DFT results

Q: What does PBEsol give for TiCo2Ni in P4/mmm (keeping the FeCo2Ni lattice)?
A: The ⟨d_NN⟩ is 2.457 Å and the average Ti-site bond length (12 nearest neighbors) is 2.462 Å.

Task: estimate the PBE result for NaLaZr2O6 in I-42m ((001) plane strained biaxially by +2%, remaining dimensions unchanged).
Answer: ⟨d_NN⟩ 2.211 Å, smallest first-neighbour distance of sodium 2.728 Å and longest Na bond length in the first coordination shell 2.920 Å

Task: estimate the PBE result for ordered Hf0.5Zr0.5GeO4 in C222 (keeping the HfZrTi2O8 lattice).
Answer: ⟨d_NN⟩ 1.963 Å and average Ge-site bond length (6 nearest neighbors) 1.967 Å

Task: estimate the PBE result for In3PAs2 in P3m1 (+2% axial strain along [0001] at fixed cross-section).
Answer: ⟨d_NN⟩ 2.648 Å, smallest first-neighbour distance of arsenic 2.673 Å and longest As bond length in the first coordination shell 2.713 Å

Task: estimate the PBEsol result for CoAuSn2 in P-3m1 (keeping the CoCuSn2 lattice).
Answer: ⟨d_NN⟩ 2.526 Å and average Au-site bond length (8 nearest neighbors) 2.675 Å

Task: estimate the PBE result for LaBi2AlO6 in R3 (keeping the LaBi2FeO6 lattice).
Answer: ⟨d_NN⟩ 2.095 Å and average Al-site bond length (6 nearest neighbors) 2.012 Å

Task: estimate the LDA result for Pb2HfTiO6 in P4/mmm (on the lattice of Pb2HfZrO6).
Answer: ⟨d_NN⟩ 2.173 Å and average Ti-site bond length (6 nearest neighbors) 2.016 Å

Q: What does PBE give for LiAu2As2 in I4/mmm (keeping the LiAu2P2 lattice)?
A: The ⟨d_NN⟩ is 2.582 Å and the first-shell ⟨d⟩ at the As site is 2.285 Å.

Task: estimate the PBEsol result for ordered Nb0.25Ta0.75O2 in C2/m (keeping the NbV3O8 lattice).
Answer: ⟨d_NN⟩ 1.933 Å and average Ta-site bond length (6 nearest neighbors) 1.982 Å

Q: What does PBE give for Cs2O in R-3m (+3% shear strain between [0001] and [1-100])?
A: The ⟨d_NN⟩ is 2.881 Å, the smallest first-neighbour distance of oxygen is 2.881 Å and the longest O bond length in the first coordination shell is 2.881 Å.

Task: estimate the PBEsol result for PbHfO3 in Pm-3m (keeping the PbTiO3 lattice).
Answer: ⟨d_NN⟩ 2.121 Å and average Hf-site bond length (6 nearest neighbors) 1.959 Å

Task: estimate the PBE result for YLaAl2O6 in P-3m1 (keeping the YLuAl2O6 lattice).
Answer: ⟨d_NN⟩ 1.914 Å and average La-site bond length (6 nearest neighbors) 2.311 Å